crystal & space group & theory & remark & ω$_{max}$(Γ) [cm^-1] \\
\hline
HfGeS$_{2}$ & R-3m, #166 & SOGGA & without LO-TO splitting & 361 \\